Calculated properties

| Crystal | Symmetry | Method | Calculated smallest direct gap [eV] | Harmonic mean of the directional hole effective masses [m_e] |
|---|---|---|---|---|
| trigonal Zn3PbS3Te | P3m1, no. 156 | HSE06 | 1.506 | 0.352 |